Simulation summary

1. In$_4$Sb$_4$SeS$_3$ (Cm): r²SCAN+D3(BJ) volume per atom 31 Å³/atom
2. NbNiAl$_2$(110) slab (P4/mmm), film thickness 10.1 Å: HSE E$_{vac}$ − E$_F$ 4.4 eV
3. Sc$_2$C (P$\bar{3}$m1), Zr-for-Sc substitution, 1 out of 18: r²SCAN average DOS within approximately ±0.4 eV of the Fermi level 0.756 states/eV per atom
4. CrB-type ZrSi, Ge-for-Si substitution, 1 out of 12: r²SCAN average DOS within approximately ±0.4 eV of the Fermi level 0.321 states/eV per atom
5. TaRh (P4/mmm): GGA-PBEsol average DOS within approximately ±0.2 eV of the Fermi level 0.737 states/eV per atom, average Fermi velocity 6.317 10⁵ m/s, modulus of rigidity (Hill average) 93.75 GPa, E$_{Hill}$ 251.2 GPa, elastic constant C$_{11}$ 430.1 GPa, elastic constant C$_{12}$ 147.3 GPa
6. HfPt$_2$O$_6$ (P$\bar{3}$1m): SevenNet-0 (machine-learned potential) modulus of rigidity (Hill average) 62.56 GPa, E$_{Hill}$ 169.7 GPa, elastic constant C$_{11}$ 320.7 GPa, elastic constant C$_{12}$ 208.1 GPa, elastic constant C$_{13}$ 164.4 GPa, elastic constant C$_{33}$ 185.6 GPa
7. Y$_2$PTe(11$\bar{2}$0) slab (P6$_3$/mmc), film thickness 6.1 Å: r²SCAN average nearest-neighbor distance 2.803 Å, film thickness (nucleus to nucleus) 4.628 Å, shortest interatomic distance d$_{min}$ 2.700 Å
8. Ta$_2$RuFe$_3$ (P6$_3$/mmc), neutral Ru-on-Fe antisite, 36-atom cell, chemical potentials of the pure elements: r²SCAN energy of formation -0.2 eV